Calculated properties

We ran RPBE ΔSCF on r2SCAN+rVV10 geometries on a surface Ti atom (bonded to 7 Si, and to 5 C of the adsorbate; 0.5 Å above the adsorbate-free surface's top heavy atom) beside reacted HfCp(NMe2)3 (split into C6H18HfN3 (on Si and Ti) and C5H5 (on Ti)) on bare C54-TiSi2(001) (coverage 0.64 per nm²) (remark: its lab check passed, but had no case like this; the thin slab distorts; the surface is metastable, as it has a lower form; other products may be lower) and found that its core-level Ti 2p3/2 binding-energy shift (relative to the substrate's own line) is 0.79 eV.